Computed values

formula	symmetry	functional	result
CoPtSi	#129	HISS+SOC	electronic DOS in a window of about ±0.2 eV centered on the Fermi energy 0.333 states/eV per atom
AuLa3S6	#2	r2SCAN meta-GGA	lowest ω_opt(Γ) (< 0 if imaginary) 30.75 cm⁻¹